First-principles data

| crystal | symmetry | system | theory | remark | directional harmonic mean hole mass ⟨1/mh*⟩⁻¹ [m_0] |
|---|---|---|---|---|---|
| NaScSSe | R3m | - | r²SCAN | - | 0.471 |
| CS₂ | P4₂/mnm | biaxial ε∥ = +0.75%, (001) plane | LDA | doubtful | 0.998 |
| Al₇P₆Sb | Cm | under 1 GPa pressure | r²SCAN | - | 0.356 |
| Li₂CdTe₂ | P2₁/m | - | PBEsol | - | 0.351 |